Computed values

Q: What does optB88-vdW//rev-vdW-DF2 give for the reaction Al(CH3)* + H* → Al* + CH4* on Al-terminated θ-CuAl2(001) (remark: the same calculation in rev-vdW-DF2 missed its lab check; a lower minimum lies just before the saddle)?
A: The E_a relative to separately adsorbed reactants is 1.45 eV.

Q: What does HSE06-D3(BJ)//r²SCAN+rVV10 give for the reaction O-H* + MoOCl4 → O-MoOCl3* + HCl on hydroxylated m-ZrO2(-111) with 4.5 bridging OH/nm² (1.33 nm² cell) (remark: r2SCAN+rVV10 missed its lab check on barriers; a lower path may exist)?
A: The TS energy relative to separated reactants is -2.31 eV.

Q: What does rev-vdW-DF2 give for CH3CCH adsorbed on Al/Rh-terminated RhAl(110) (remark: this method missed its lab check)?
A: The adsorption energy E_ads (negative = bound) is -2.31 eV and the E_f (vs. CH4(g), H2(g)) is 2.52 eV.

Q: What does HSE06 on r²SCAN geometries give for an O atom (bonded to 1 In, 1 Ga and 1 Zn; 3.71 Å from the defect) at an O vacancy holding two H (charge +2; as one H on metal and a hydroxyl; the missing O was bonded to 2 In, 1 Ga and 1 Zn; nearest metals Ga at 1.7 Å, Zn at 2.0 Å, In at 2.6 Å, In at 2.9 Å and Ga at 3.1 Å) in a-InGaZnO4 at a low density of 5.53 g/cm³ (remark: such values missed their lab check; a learned potential made the glass)?
A: The nuclear quadrupole coupling constant C_Q of ¹⁷O is 6.20 MHz.

Task: estimate the r²SCAN+rVV10 result for an isolated HfO2(111) slab of 5 cation planes built from the cubic P-43m phase (at -6% biaxial strain, bare, held to its symmetry) (remark: not checked against measurements; keeps its phase only while its symmetry is held).
Answer: vacuum level difference between the polar faces (positive minus negative) -0.32 eV

Q: What does PBE0-D3(BJ)/SMD//B3LYP-D4 with 12 explicit outer waters give for [Fe(NH3)4(H2O)2]^2+ + NH3 <=> [Fe(NH3)5(H2O)]^2+ + H2O (aqueous) (remark: the same calculation in ωB97M-V/SMD missed its lab check; the method's mean absolute error on like measurements is 2.2 log units; a species may have a lower form)?
A: The log10 of the association constant at 25 °C is -0.1.

Q: What does BEEF-vdW on rescaled rev-vdW-DF2 geometries give for substitutional C at a top-layer Si site of Co/Si-terminated CoSi2(110) (C relaxes off the site) (remark: the same calculation in rev-vdW-DF2 missed its lab check on pure metals)?
A: The ΔE_f(C_Si) vs. CH4(g) − 2 H2(g) and solid Si is 3.43 eV and the segregation energy ΔE_seg referenced to a like site 3.8 Å beneath the surface (negative values favour this site) is -0.39 eV.

Task: estimate the r²SCAN result for an O atom (bonded to 1 In and 3 Zn; 3.52 Å from the defect) at an O vacancy (charge +2; the missing O was bonded to 1 In and 2 Zn; nearest metals In at 2.3 Å, Zn at 2.6 Å, Zn at 2.9 Å, Zn at 2.9 Å and Zn at 3.1 Å) in amorphous InGaZnO_x (In/Ga/Zn molar ratio 1/3/6) (remark: such values missed their lab check; a learned potential made the glass; the sign means little, as η is near 1).
Answer: nuclear quadrupole coupling constant C_Q of ¹⁷O -1.75 MHz and asymmetry η_Q of the quadrupole coupling tensor 0.94

Task: estimate the PBEsol result for Y,Si-codoped m-ZrO2 (P21/c), 6.25% Y and 3.12% Si per cation site, compensating V_O on 1.56% of O sites (stress-free, one quasi-random Zr29Y2SiO63 cell) (remark: not checked against measurements).
Answer: ⟨ε_∞⟩ 5.12

Q: What does PBEsol ΔSCF on r²SCAN+rVV10 geometries give for a surface Si atom (bonded to 4 O, and to N of the adsorbate; 1.5 Å below the adsorbate-free surface's top heavy atom) beside intact adsorbed NEt3 on dried a-SiO2 slab with a free OH coverage of 1.4 nm⁻² and strained Si exposed at the surface (coverage 0.69 per nm²) (remark: its lab check passed, but had no case like this; one small patch, and a learned potential made the glass; the surface is metastable, as it has a lower form)?
A: The binding energy E_b of the silicon 2p3/2 level with respect to the vacuum level of the surface without adsorbates (calibrated to one measured line) is 108.78 eV and the ΔBE(Si 2p3/2) vs. the substrate peak is 0.21 eV.

Task: estimate the RPBE//rev-vdW-DF2 result for the splitting of an adsorbed O2 molecule into 2 O adatoms on O-precovered Rh(111), initial O coverage 6.0 nm⁻² (1.01 nm² cell) (remark: not checked against measurements).
Answer: reaction energy at infinite separation of the adsorbed species -1.77 eV

Q: What does r²SCAN give for interstitial H in amorphous In-Ga-Zn-O with an In:Ga:Zn atomic ratio of 4:2:3 (charge -1, with H bonded to Ga at 1.62 Å, Zn at 1.81 Å, and 2.53 Å from the nearest O) (remark: a learned potential made the glass; this method's wavenumbers just missed their lab check)?
A: The frequency of the highest harmonic H mode is 1803 1/cm and the net atomic charge of H from Bader analysis is -0.48 e.

Q: What does RPBE on rescaled r²SCAN geometries give for a free-standing 0.84 nm diameter [100] nanowire of RhSi (rhodium monosilicide) (P2_13, No. 198) (20 atoms per repeat, as Rh10Si10, 300 K, current along the wire) (remark: not checked against measurements)?
A: The ballistic Landauer conductance is 2.41 G₀, the ballistic Landauer conductance per cross-sectional area G/A is 0.332 ×10¹⁵ S/m², the (G_bal/A)/(G_bal/A)_bulk is 3.26 and the conductivity normalised by its bulk value at the same constant τ is 2.47.

Q: What does r²SCAN give for Si substituting for Al at the coincidence interface of RuAl(110) with Ta-terminated WC-type TaN(0001) (substituting on the most compressed Al site, one solute atom per 1.51 nm², matched at 6:10 surface cells, rotated by 24.7°, TaN strained by 1.6% and -0.5%) (remark: not checked against measurements; an idealized interface, with no sites tried inside the TaN)?
A: The segregation energy relative to a substitutional site in bulk RuAl (negative = favorable segregation) is 0.26 eV.

Q: What does r²SCAN+rVV10 give for a neutral Ge atom on Si's site in chlorine-passivated silicon (110) surface (1.25 nm² cell) (remark: this method missed its lab check; includes the strain of a crowded layer)?
A: The E(top layer) − E(layer 6) is 0.35 eV, the E_seg(6→2), negative = favourable is -0.02 eV, the segregation energy from the sixth atomic layer to the third atomic layer, negative if favourable is 0.01 eV and the segregation energy to the 4th atomic layer from the 6th (negative = energetically favored) is 0.00 eV.

Q: What does HSE06 give for Zr on Sr's site in cubic SrTiO3 (Pm-3m) (remark: a further charge may be stable)?
A: The highest thermodynamically stable charge state is 2 e and the lowest stable charge state is 0.00 e.

Q: What does rev-vdW-DF2 give for I adatom layer on CoSi(100) terminated by both Co and Si atoms (1.17 nm² cell) (remark: not checked against measurements)?
A: The average formation energy per adsorbate with respect to I2 gas, 0.9 adsorbates/nm² is -1.59 eV, the average formation energy per adsorbate with respect to I2 gas, 1.7 adsorbates/nm² is -1.61 eV, the average formation energy per adsorbate with respect to I2 gas, 2.6 adsorbates/nm² is -1.60 eV, the average formation energy per adsorbate with respect to I2 gas, 3.4 adsorbates/nm² is -1.61 eV, the average formation energy per adsorbate with respect to I2 gas, 4.3 adsorbates/nm² is -1.61 eV and the average formation energy per adsorbate with respect to I2 gas, 5.1 adsorbates/nm² is -1.62 eV.

Task: estimate the HSE06 result for Co on Si's site in 4H-SiC (P63mc) (4H polytype, charge -2, spin 3/2, on the hexagonal site of Si, about C3v symmetry, nucleus: Si with 4 C at 1.82 to 1.91 Å, 3.07 Å from the atom with the most spin, mean of 3 alike) (remark: the isotropic part lacks core polarization).
Answer: smallest-magnitude principal value of the ²⁹Si hyperfine tensor -2.95 MHz, intermediate-magnitude principal value of the ²⁹Si hyperfine tensor -3.46 MHz and ²⁹Si A-tensor eigenvalue of greatest magnitude -4.79 MHz

Q: What does ωB97X-D3(BJ) give for the transition state (TS) for gas-phase formation of Hf(NHSi(NH2)3)Cl3 and HCl from HfCl4 and Si(NH2)4 (singlet path; second reactant: a molecular model of an amino group; surface modeled: silicon nitride) (remark: another of the model's groups binds in the highest saddle, which may lie too low)?
A: The magnitude of the imaginary vibrational frequency is 58 1/cm, the length of the additional Hf-N bond between the two reactants is 2.35 Å, the Mayer bond order for the additional inter-reactant Hf-N bond is 0.46 and the sum of Hirshfeld charges on the atoms of the first reactant is -0.19 e.

Q: What does r²SCAN give for Ti migration by the vacancy mechanism in zinc-blende InP (F-43m) (path: the lowest for long-range travel, on In's site, paired with a vacancy of In, charge -2) (remark: this method missed its lab check)?
A: The migration volume ΔV_m = ∂E_m/∂P is 1.4 Å³, the strain derivative of the migration barrier for biaxial strain in the (001) plane (tensile positive), minimum over orientations is -46 meV/%, the maximum ∂E_m/∂ε_biax over orientations, (001) plane, tensile strain positive is 62 meV/%, the (∂E_m/∂ε)_min over orientations, uniaxial stress along [110], tension positive is -30 meV/% and the upper limit over orientations of the slope of hopping barrier versus tensile strain, uniaxial loading along [110] is 43 meV/%.

Q: What does r²SCAN give for polar orthorhombic (Pca21) Hf0.5Zr0.5O2 with Si on 6.25% of the cation sites ((111) film at 0% biaxial strain, one quasi-random Hf15Zr15Si2O64 cell, single domain, axis 1 the long one and 3 along the polarization as counted from fluorite) (remark: not checked against measurements)?
A: The elastic constant C11 is 276 GPa, the elastic constant C22 is 371 GPa, the elastic constant C33 is 376 GPa, the elastic constant C23 is 125 GPa, the elastic constant C13 is 77 GPa and the elastic constant C12 is 106 GPa.

Task: estimate the PBEsol at r²SCAN's lattice result for the H_i–C_O complex in HfZrO4 (hafnium zirconate) (Pc, No. 7) (polar orthorhombic phase, Hf and Zr in alternate (001) planes, charge -3, at a 4-fold site of O, C1 symmetry, local vibrational mode: the 2nd highest of 4) (remark: the structure may be metastable in r2SCAN).
Answer: harmonic frequency 1234 1/cm

Q: What does HSE06-D3(BJ)//r²SCAN+rVV10 give for the reaction O-H* + HfCp2Cl2 → O-Hf(C5H5)2Cl* + HCl (HfCp2Cl2 = dichlorobis(cyclopentadienyl)hafnium) on amorphous Al2O3 with 7.2 OH per nm² (1.11 nm² cell) (remark: not checked against measurements; one patch of a glass that a learned potential made; the slab has a lower form)?
A: The ΔE_rxn (separated reactants → adsorbed products) is -1.02 eV, the energy of the separated products relative to the separated reactants is -0.72 eV and the byproduct desorption energy, E_des is 0.30 eV.

Task: estimate the scalar-relativistic ωB97M-V result for an isolated neutral H–Au atom pair (lowest electronic state found, relative to the separate atoms) (remark: not checked against measurements).
Answer: V(r = 0.07 Å) 8519.6 eV, V(r = 0.1 Å) 4844.9 eV, V(r = 0.125 Å) 3307.1 eV, V(r = 0.15 Å) 2357.9 eV, V(r = 0.2 Å) 1306.7 eV and V(r = 0.25 Å) 798.2 eV